Calculated properties

| Formula | Space group | System | Method | Remark | Formation energy with Fermi level in mid gap [eV] |
|---|---|---|---|---|---|
| CdBe2Se3 | Fdd2, no. 43 | Se-site F, site 16b at 0.03 0.42 0.62, in the growth that favours it most | r²SCAN with HSE06 band edges | further charges may be stable | 1.87 |
| Rb2(C6HO4Cl2)2(C6H2O4Cl2)·6H2O | P-1, no. 2 | vacancy on the Cl sublattice, site 2i at 0.12 0.62 0.15, in equilibrium with the phases into which the crystal would decompose | r²SCAN+rVV10 with HSE06 band edges | further charges may be stable | 0.57 |
| olivine-type MgAl2S4 | - | Mg-site Eu, in the growth that favours it most | r²SCAN with HSE06 band edges | - | 1.09 |
| TlBiS2 | R-3m | Tl on Bi's site, in the growth that favours it most | r²SCAN+rVV10 with HSE06 band edges | further charges may be stable | 0.13 |
| Ca5ZnO6 | C2/m | N on O's site, site 8j at 0.24 0.34 0.75, in the growth that favours it most | r²SCAN with HSE06 band edges | further charges may be stable | 2.81 |
| CuHg2AlS4 | I-4, no. 82 | vacancy on the Hg sublattice, site 2c at 0 0.5 0.25, in the growth that favours it most | r²SCAN with HSE06 band edges | - | 1.02 |
| Cu2CdSiSe4 | Pmn21 | Cd on Cu's site, in the growth that favours it most | r²SCAN with HSE06 band edges | further charges may be stable | 0.67 |
| SrNb2O4 | Pbcm | C on O's site, site 8e at 0.01 0.14 0.5, in the growth that favours it most | r²SCAN with HSE06 band edges | further charges may be stable | 2.43 |
| CdZn2S3 | Cc, no. 9 | H interstitial defect, in the growth that favours it most | r²SCAN with HSE06 band edges | - | 1.72 |
| BiScS3 | P21/m, no. 11 | Bi-site Sn, in the growth that favours it most | r²SCAN+rVV10 with HSE06 band edges | - | 0.50 |
| Ca2PdO4 | Pbam, no. 55 | vacancy on the Ca sublattice, in equilibrium with the phases into which the crystal would decompose | r²SCAN with HSE06 band edges | - | 2.69 |
| BiSe2 | C2/m, no. 12 | Se-site Cl, site 4i at 0.35 0 0.39, in the growth that favours it most | r²SCAN+rVV10 with HSE06 band edges | - | 0.35 |
| 3R-MoTe2 | - | Te-site F, site 3a at 0 0 0.25, in the growth that favours it most | r²SCAN+rVV10 with HSE06 band edges | - | 1.73 |
| LaAs2P3 | P21/m | La vacancy, in the growth that favours it most | r²SCAN with HSE06 band edges | - | 1.68 |
| half-Heusler TiPtGe | - | H interstitial defect, in the growth that favours it most | r²SCAN with HSE06 band edges | - | 1.89 |
| quartz-type BAsO4 | P3121, no. 152 | O-site C, site 6c at 0.13 0.72 0.29, in the growth that favours it most | r²SCAN with HSE06 band edges | further charges may be stable | 6.73 |